Simulation summary

Sr4MgPd (C2/c, #15) by r2SCAN -> quadrupole coupling size (Pd) 101 MHz, highest NQR line (Pd) 27.9 MHz
Fe2Ti3Sb(PO4)6 (P1, #1) by HSE06 -> calculated least direct gap 1.88 eV, calculated band gap with spin-orbit coupling 1.86 eV
Cs2AlCl5 (P21/c, #14) by r2SCAN+rVV10 -> energy above hull 28 meV/atom, cohesive energy 3.65 eV/atom, density 2.93 g/cm³
CuMn2(PO4)3 (P-1, #2) by r2SCAN+U -> electron effective mass 14.00 m_e
Sc6Ge5 (Ibam) by r2SCAN -> states at the Fermi level 0.50 per eV per atom
C6H12N2S2 (P21/c, #14) by r2SCAN+rVV10 shifted to the HSE06 gap -> refractive index at long wavelengths 1.77, electronic permittivity 3.14, refractive index at 589 nm 1.80, birefringence at long wavelengths 0.117, birefringence at 589 nm 0.129, Abbe number 40
In3Ga4Ge2 (P-62m, #189) by r2SCAN -> volume 21.2 Å³/atom
CdGeI4 (C2/m, #12) by r2SCAN+rVV10 -> electron mass (along c) 0.39 m_e, electron mass (along b) 0.57 m_e, electron mass (normal to the bc plane) 0.96 m_e
Fr2TlLaCl6 (Fm-3m, #225) by HSE06 -> calculated least direct gap 4.88 eV, calculated band gap with spin-orbit coupling 4.63 eV, calculated least direct gap with spin-orbit coupling 4.63 eV
FeAsP (P21/c, #14) by r2SCAN -> gap slope with pressure 2.8 meV/GPa, calculated gap slope with log volume -0.47 eV, calculated least direct gap slope with log volume -1.43 eV, hydrostatic bulk modulus 165 GPa
AgPa2NbO8 (I-4, #82) by r2SCAN -> distance to the next valence band 0.24 eV
TaV4Fe5 (P4/mmm) by r2SCAN -> mean interband ε2 from 800 to 2500 nm 37